DFT results

Within r2SCAN on HSE06 geometries, the (Al_Zr–N_O) defect complex in ordered Hf₀.₅Zr₀.₅O₂ (Pc) (polar orthorhombic phase, Hf and Zr in alternate (001) planes, charge +3, spin 1/2, on the O site with 1 Hf and 2 Zr at a mean 2.11 Å, about C1 symmetry, nucleus: Zr with 7 O at 2.09 to 2.30 Å, 3.01 Å from the atom with the most spin) (remark: the isotropic part is numerically unsure by about 3 MHz; the isotropic part lacks core polarization; in a test radical the isotropic part was over 25% off the all-electron value) is found to have a ⁹¹Zr isotropic hyperfine coupling constant of -3.61 MHz.
The (Nb_Zr–V_O) defect complex in baddeleyite (ZrO₂) (charge -1, spin 1, on the O site with 4 Zr at a mean 2.21 Å, about C1 symmetry, nucleus: Zr with 7 O at 2.05 to 2.29 Å, 3.43 Å from the atom with the most spin) was studied in DD-PBE0 on HSE06 geometries (remark: hardly checked against measurements for such a metal; the isotropic part is numerically unsure by about 3 MHz; the isotropic part lacks core polarization), where its ⁹¹Zr isotropic hyperfine coupling constant equals -4.79 MHz.